Ni₂PtCu₅ (space group I4/mmm)
functional: r2SCAN meta-GGA
magnetic moment: 0.1 μ_B/atom

CsYbTe4 (space group P4/nbm)
functional: r2SCAN+rVV10
magnetic moment: 0.0 μ_B/atom